Computed values

Compound, Case, Method, Remark, Quadrupole coupling C_Q of ¹⁷O [MHz], Field-gradient asymmetry η
amorphous InGaZnO4 (a-InGaZnO4), "O atom (bonded to 1 In and 2 Ga; 3.91 Å from the defect) at an O vacancy holding two H (charge 0; as two H on metals; the missing O was bonded to 2 Ga and 1 Zn; nearest metals Ga at 1.7 Å, Ga at 1.9 Å, Zn at 2.0 Å, Zn at 3.8 Å and In at 3.9 Å)", DFT-r2SCAN, such values missed their lab check; a learned potential made the glass, 5.00, 0.52